formula  case  theory  remark  result
slab model of the orthorhombic Pca21 Hf0.5Zr0.5O2 (001) surface (free-standing, 6 cation layers)  polar axis c, Hf and Zr in alternate planes, at +1.5% biaxial strain, with 1 × (OH⁻ added on the positive face and H⁺ added on the negative face) per 27 Å² cell  HSE06 on r2SCAN+rVV10 geometries  not checked against measurements; sensitive to the arrangement of H; the k-mesh can miss a band edge  ionisation energy (polarization's positive face) 7.46 eV; ionisation energy (polarization's negative face) 7.05 eV; electron affinity (polarization's positive face) 2.37 eV; electron affinity (polarization's negative face) 1.96 eV; theoretical band gap (counting any surface states) 5.09 eV
a free-standing (-111) film of 6 cation layers cut from monoclinic (P21/c) ZrO2  bare, doped with 2 N for O and 1 O vacancy per 44 Å² cell, dopants in the second cation layer  one-shot HSE06 on r2SCAN+rVV10 orbitals and geometries  not checked against measurements; the k-mesh can miss a band edge  ionisation energy (face near the dopants) 7.63 eV; ionisation energy (far face) 7.33 eV; electron affinity (face near the dopants) 3.25 eV; electron affinity (far face) 2.96 eV; theoretical band gap (counting any surface states) 4.37 eV
self-supporting (101)-cut sheet of orthorhombic HfO2 (polar space group Pmn2_1, No. 31) made up of 6 layers of cations  indexed with a = 3.4 Å, b = 5.1 Å, c = 3.8 Å, 1 × (adsorbed F⁻ on the P+ face, F_O on the P− face) per 26 Å² cell  HSE06 on r2SCAN+rVV10 geometries  not checked against measurements; it may have no barrier to the lower form; only metastable; the k-mesh can miss a band edge  ionisation energy (polarization's positive face) 7.67 eV; ionisation energy (polarization's negative face) 7.58 eV; electron affinity (polarization's positive face) 2.95 eV; electron affinity (polarization's negative face) 2.86 eV; theoretical band gap (counting any surface states) 4.72 eV
a free-standing (110) film of 4 cation layers cut from anatase (I41/amd) TiO2  bare  HSE06 on r2SCAN+rVV10 geometries  this method missed its lab check; the k-mesh can miss a band edge  ionisation energy (from the bulk band edge, mean of both faces) 7.81 eV
free-standing (110) film of 3 cation layers cut from zinc blende (F-43m) ZnO  indexed with a = 4.5 Å, b = 4.5 Å, c = 4.5 Å, no adsorbates  r2SCAN+rVV10  not checked against measurements; the k-mesh can miss a band edge  ionisation energy (mean of both faces) 5.94 eV; electron affinity (mean of both faces) 4.16 eV; theoretical band gap (counting any surface states) 1.78 eV
a free-standing (100) film of 4 cation layers cut from α-PbO2-type (Pbcn) GeO2  indexed on a 4.3 × 5.3 × 4.8 Å cell, bare  one-shot HSE06 on r2SCAN+rVV10 orbitals and geometries  not checked against measurements; the k-mesh can miss a band edge  ionisation energy (mean of both faces) 9.65 eV; electron affinity (mean of both faces) 6.01 eV; theoretical band gap (counting any surface states) 3.64 eV